Calculated properties

formula	case	functional	remark	result
tetragonal (P42/nmc) HfO2 with Al on 12.5% of the cation sites and compensating vacancies on 3.12% of the O sites	clamped to the polar phase's (111) plane at +2% biaxial strain, in its own lowest orientation, one quasi-random Hf28Al4O62 cell	DFT-r2SCAN	the same calculation in r2SCAN+rVV10 missed its lab check; the monoclinic phase is strongly distorted; the tetragonal cell is distorted, and is tetragonal only on average	energy relative to the monoclinic film -40.8 meV per formula unit
Sn_S point defect in a free-standing Cairo-pentagonal PdS2 monolayer	-	dielectric-dependent range-separated hybrid r²SCAN	a charge is only barely stable; such values missed their lab check	transition level above valence band (+1/0) 0.13 eV; transition level below conduction band (+1/0) 2.63 eV; transition level relative to the vacuum level (+1/0) -6.40 eV